Calculated properties

At the DFT (r2SCAN) level, a (100)-oriented surface of tetragonal Ga<sub>5</sub>As<sub>4</sub>Sb (I-4) (4.5 Å slab) (remark: doubtful) shows a work function of 4.65 eV.
At the DFT (r2SCAN) level, monoclinic MnFe<sub>3</sub>Ni<sub>6</sub> (P2<sub>1</sub>/m) shows a lattice constant a of 7.863 Å, a lattice constant b of 3.582 Å, a lattice constant c of 7.973 Å, a density of 8.500 g/cm³, a mean distance to the nearest neighbour of 2.467 Å and a β of the conventional cell of 90.76 °.
According to hybrid DFT (HSE06), a B<sub>Ni</sub> center in Ni<sub>2</sub>SiO<sub>4</sub> spinel (1/8 substitution) (remark: doubtful: it includes the strain energy of another functional's geometry) has a substitution energy of 2.18 eV.
According to PBEsol+DMFT, F substituting for C in Ni3C (R-3c) (1 in 8) has a largest lasting moment of a d shell in the paramagnet of 0.200 μB and a largest instantaneous moment of a d shell of 1.054 μB.
At the hybrid DFT (HSE06) level, a neutral V<sub>Si</sub> center in tetragonal CaPt<sub>3</sub>Si (I4mm) (25-atom supercell, referenced to the pure elements) (remark: doubtful: it includes the strain energy of another functional's geometry) shows a formation energy of 3.79 eV.
At the TASK level, NdAl3B4O12 (R32) shows a largest spin moment on one atom of 2.871 μB.
According to DFT (PBEsol), a (110)-oriented surface of tetragonal HfTiCu (P4/mmm) (8.6 Å slab) has a work function of 4.05 eV.
At the hybrid DFT (HSE06) level, the (10-10) surface of Ti2Pt3Cu3 (R32) (10.1 Å film) shows a density of states within about 0.2 eV of the Fermi level of 0.373 states/eV per atom.